Task: estimate the r²SCAN result for TaV5C4 [C2/m].
Answer: magnetic moment 0.00 μB per atom

Task: estimate the r²SCAN+rVV10 result for K3NaMo2O8 [P-3m1].
Answer: magnetic moment 0.00 μB per atom

Task: estimate the r²SCAN+rVV10 result for CsTiO(NO3)3 [P2_1].
Answer: magnetic moment 0.00 μB per atom

Q: What does r²SCAN give for Zr4O7F [P-43m] (remark: the magnetic order is undecided)?
A: The magnetic moment is 0.08 μB per atom.

Task: estimate the r²SCAN result for Mg2Ni4SnSb [P4/mmm].
Answer: magnetic moment 0.00 μB per atom

Q: What does r²SCAN give for Y2RuB6 [Pbam]?
A: The magnetic moment is 0.00 μB per atom.

Q: What does HSE give for CuAu-ordered Ga0.5Al0.5N?
A: The magnetic moment is 0.00 μB per atom.

Task: estimate the GGA-PBEsol result for Zr3N2 [R-3m].
Answer: magnetic moment 0.00 μB per atom

Q: What does r²SCAN give for ordered In0.5Al0.5F2 [Pmc2_1]?
A: The magnetic moment is 0.00 μB per atom.

Task: estimate the HSEsol result for AgAuI2 [C2/c].
Answer: magnetic moment 0.00 μB per atom

Task: estimate the r²SCAN result for β-Ga.
Answer: magnetic moment 0.00 μB per atom

Task: estimate the r²SCAN result for ZnPd2S3 [I-4m2].
Answer: magnetic moment 0.00 μB per atom

Q: What does r²SCAN+rVV10 give for Na3Nb2VTe6 [P63/mcm]?
A: The magnetic moment is 0.00 μB per atom.

Q: What does r²SCAN give for NbMo2Ga [Fm-3m]?
A: The magnetic moment is 0.00 μB per atom.

Task: estimate the r²SCAN result for V4O5 [I4/m].
Answer: magnetic moment 0.00 μB per atom

Q: What does r²SCAN+rVV10 give for B2 ScCu [Pm-3m]?
A: The magnetic moment is 0.00 μB per atom.

Task: estimate the r²SCAN result for Ti6Nb2CN7 [Imm2].
Answer: magnetic moment 0.00 μB per atom

Task: estimate the r²SCAN result for Ta3Ge [Pnma].
Answer: magnetic moment 0.00 μB per atom

Q: What does r²SCAN give for BiAsO4 [I4_1/amd]?
A: The magnetic moment is 0.00 μB per atom.

Q: What does r²SCAN give for Ra4SnBi [I4mm]?
A: The magnetic moment is 0.07 μB per atom.

Q: What does optB86b-vdW give for In2Se3 [Cmc2_1]?
A: The magnetic moment is 0.00 μB per atom.

Task: estimate the LDA result for CaPt2Be2 [I4/mmm].
Answer: magnetic moment 0.00 μB per atom

Q: What does r²SCAN+rVV10 give for ScTe4 [P4/mcc]?
A: The magnetic moment is 0.00 μB per atom.

Q: What does r²SCAN+rVV10 give for TlV3O9 [Cc]?
A: The magnetic moment is 0.00 μB per atom.